Simulation summary

crystal  symmetry  case  theory  remark  result
cotunnite HfO$_2$  Pnma, orthorhombic  Hf-site Te, 1 in every 8 substituted  r2SCAN-L  doubtful: it includes the strain energy of another functional's geometry  energy of substitution 8.9 eV
BeZn3Te4  I-42m  -  HSE06  -  lattice parameter along the a axis 6.018 angstrom; lattice constant c 12.01 angstrom; calculated density 5.464 g cm⁻³; average distance from each atom to its closest neighbor 2.533 angstrom; shortest interatomic contact 2.460 angstrom
Ti3Ta  Imm2  (100) surface, 8.4 Å film  SOGGA  -  electron work function 3.5 eV
TaWMoP$_3$  R3, rhombohedral  neutral native W interstitial, 24 atoms per supercell  r2SCAN+SOC  -  electronic DOS in a window of about ±0.4 eV centered on the Fermi energy 0.409 states/eV per atom
HfPtSi$_2$  Pmn2$_1$, orthorhombic  (010) surface plane, slab thickness = 11.4 Å  PBEsol  -  surface energy 2.0 J/m^2
ScPdIn$_2$  Cmcm, orthorhombic  -  r2SCAN+D3(BJ)-ATM  -  electronic DOS in a window of about ±0.2 eV centered on the Fermi energy 0.399 states/eV per atom
CdHg$_5$S$_3$Se$_3$  Cm, monoclinic  -  Stillinger-Weber (force field)  -  K$_0$ 59 GPa
BaPtGa  P4/nmm, tetragonal  (100) surface plane, slab thickness = 9.3 Å  PBEsol  -  computed E$_{gap}$ 0.0 eV
WMo$_{10}$  C2/m, monoclinic  (100) surface plane, slab thickness = 9.5 Å  r2SCAN  -  average distance from each atom to its closest neighbor 2.648 angstrom; height difference between the highest and lowest nuclei in the film 8.835 angstrom; shortest interatomic contact 2.544 angstrom
SrGaN  P4/nmm, tetragonal  (100) surface plane, slab thickness = 13.2 Å  PBEsol  -  electronic DOS in a window of about ±0.2 eV centered on the Fermi energy 0.147 states/eV per atom
Ga$_6$Al$_2$N$_3$As$_5$  P1, triclinic  neutral N vacancy defect (site 1 of 3), 32-atom supercell, referenced to the pure elements  PBEsol  -  defect formation enthalpy ΔH$_f$ 1.5 eV
La$_4$N$_2$Se$_3$  C2/c, monoclinic  N-site Ge, dopant: Ge, 12.5%  HSE06  doubtful  computed largest eigenvalue gap in the neighborhood of the Fermi level 0.948 eV
Hf2TlC  P63/mmc  In substituting for Tl, 1 in 8  r2SCAN  -  energy of substitution -0.4 eV
LiCoSO4F  P-1  Mn substituting for Co (site 1 of 2), 1 in 4  r2SCAN  -  lattice parameter along the a axis 5.181 angstrom; unit-cell parameter b 5.427 angstrom; lattice constant c 7.274 angstrom; average bond length at the dopant site (6 nearest neighbors) 2.134 angstrom; per-atom volume change ΔV/V$_0$ 1.905 %
SrPdGe$_3$  I4mm, tetragonal  Pd-site Cu, 1 in every 5 substituted  optB86b-vdW  doubtful: it includes the strain energy of another functional's geometry  energy of substitution 1.0 eV
IrB  P4/nmm, tetragonal  (100) surface plane, slab thickness = 12.8 Å  HSE06  -  computed E$_{gap}$ 0.0 eV
K2NiF4-type K$_2$ZnF$_4$  -  -  PBEsol  -  formation enthalpy -2.6 eV/atom
Sc$_4$RhAu$_2$Ag  R$\bar{3}$m, rhombohedral  (10$\bar{1}$0) surface plane, slab thickness = 4.1 Å  r2SCAN  -  electron work function 3.2 eV
Ba3ScTa2O9  P-3m1  -  HSE06  -  electronic DOS in a window of about ±0.4 eV centered on the Fermi energy 0.180 states/eV per atom
GeCr2VSe6  R3  neutral H interstitial, 40-atom cell  HSE03  -  cell spin magnetic moment 29.01 Bohr magnetons
ordered Ba$_{0.5}$Sr$_{1.5}$Zn  P4mm, tetragonal  Sr-site La (13-fold site), 1 in every 12 substituted  r2SCAN+SOC  -  electronic DOS in a window of about ±0.4 eV centered on the Fermi energy 0.858 states/eV per atom
Y$_2$NBi  -  (100) film, film thickness ~11 Å, plane indexed on the ordered lattice, La replacing the outermost Y atoms  r2SCAN  -  electron work function 2.9 eV
VO$_2$  P$\bar{1}$, triclinic  (100) surface plane, slab thickness = 9.2 Å  HSE06  -  E$_{vac}$ − E$_{CBM}$ 6.2 eV
Cd4Se3Te  Pc  -  r2SCAN  -  lattice parameter along the a axis 8.451 angstrom; unit-cell parameter b 7.641 angstrom; lattice constant c 8.446 angstrom
TiSn$_3$S$_5$Se$_3$  P1, triclinic  neutral S vacancy defect (site 3 of 5), 24 atoms per supercell  optB88-vdW  -  electronic DOS in a window of about ±0.4 eV centered on the Fermi energy 0.226 states/eV per atom
CaPb2SnTe4  P2/m  neutral Te vacancy (next to 1 Ca, 3 Pb and 2 Sn), 32-atom cell  HSE06  -  computed largest eigenvalue gap in the neighborhood of the Fermi level 0.928 eV; computed gap between the highest occupied and lowest unoccupied levels 0.928 eV
Ti$_2$FeIr  Fm$\bar{3}$m, cubic  (110) surface plane, slab thickness = 8.5 Å  PBEsol  -  average distance from each atom to its closest neighbor 2.509 angstrom; height difference between the highest and lowest nuclei in the film 6.520 angstrom; shortest interatomic contact 2.373 angstrom
Pd$_8$AuZn$_2$  C2/m, monoclinic  (100) surface plane, slab thickness = 13.1 Å  HSE06  -  computed E$_{gap}$ 0.0 eV
VFe$_4$Al$_3$  P4/mmm, tetragonal  Fe-site Co (14-fold site), 1 in every 16 substituted  PBEsol  -  lattice parameter along the a axis 2.834 angstrom; lattice constant c 11.36 angstrom; average bond length at the dopant site (14 nearest neighbors) 2.619 angstrom; per-atom volume change ΔV/V$_0$ -0.015 %
Ba$_2$La$_4$Sb$_3$O$_2$  I4/mmm, tetragonal  (101) surface plane, slab thickness = 4.8 Å  r2SCAN  -  average distance from each atom to its closest neighbor 2.728 angstrom; height difference between the highest and lowest nuclei in the film 4.101 angstrom; shortest interatomic contact 2.186 angstrom
Ge3Sn4Si  I-42m  -  PBEsol  -  formation energy referenced to the I$\bar{4}$2m phases of Ge$_3$Si$_5$ and Ge$_3$Sn$_5$ 30.03 meV atom⁻¹
2H-Ge  -  -  AM05  -  computed E$_{gap}$ 0.0 eV